Q: What does HISS give for a (11-20) slab of hexagonal InSnSb [P63mc] (slab thickness = 4.2 Å)?
A: The theoretical energy band gap is 0.00 eV.